First-principles data

compound; case; functional; remark; result
β-Si3N4(0001) surface with 6.0 NH2 groups and 6.0 NH groups per nm²; "etch step (*N)2(*NH)TiF + HF(g) + H2O(g) → (*N)2TiF2···*NH2 + H2O(g) (HF adding across the Ti-N back bond (to *NH), with H2O as the proton's relay; Ti in place of the reacting Si atom), simulation cell of 1.50 nm²"; transition-state theory on HSE06-D3(BJ)//r2SCAN+rVV10 with a CCSD(T) cluster correction; "r2SCAN+rVV10 missed its lab check on barriers; a lower path may exist"; "log₁₀[k(25 °C)/s⁻¹] for reaction from the adsorbed complex -5.6; log₁₀[k(250 °C)/s⁻¹] for reaction from the adsorbed complex 2.4; log₁₀[k(600 °C)/s⁻¹] for reaction from the adsorbed complex 6.7"
the reaction RuOF4* → RuOF3* + F* on Ru(0001) precovered with 5.9 CH3 per nm²; 1.02 nm² cell; harmonic transition-state theory on optB88-vdW//rev-vdW-DF2; "the same calculation in rev-vdW-DF2 missed its lab check on clean surfaces' barriers; the saddle has no imaginary mode on a rigid slab; any barrier to entering the layer is left out; may be too fast, as any rise to the separated fragments isn't counted"; log10 of the reactive sticking probability at 300 °C, assuming no blocking by the layer 0.0
F–Si(100)(2×1) with one Si–F bond per dimer atom; Hf atom (bonded to 3 N and 5 C, and to F of the surface) of intact adsorbed HfCp(NMe2)3, adsorbed at an areal density of 0.85/nm²; r2SCAN on r2SCAN+rVV10 geometries; "partly dissociated, with a bond stretched by over 18%; at best metastable, as a reacted form is lower"; "Bader charge on Hf in the ground state 2.32 e; final-state partial charge on Hf from Bader analysis, including the charge of the core hole 2.29 e; screening electrons gained by the adsorbate with the core hole (Bader count, which overstates charge transfer) 0.15"
amorphous indium zinc oxide with an atomic In:Zn ratio of 1:3; "O atom (neighbours Zn at 1.93 Å (which has 4 O), Zn at 2.03 Å (4 O), Zn at 2.11 Å (4 O), In at 2.15 Å (5 O); 2.37 Å from the defect) at an O vacancy with one H 3.5 Å away (charge -1; as H on metal; the missing O was bonded to 1 In and 3 Zn; the metals nearest to the vacant site are Zn at 1.5 Å, Zn at 2.0 Å, Zn at 2.1 Å, In at 2.1 Å and In at 3.5 Å)"; HSE06 ΔSCF on r2SCAN geometries; "not checked against measurements; a learned potential made the glass; it may ionize in a larger cell; metals trap two of the electrons, and in HSE06 such forms are almost never as stable as charge +1; without the cell's charged background, about 0.2 eV higher per unit of positive charge"; core-electron binding energy shift ΔCEBE of O 1s from the O mean in the defect-free film -0.32 eV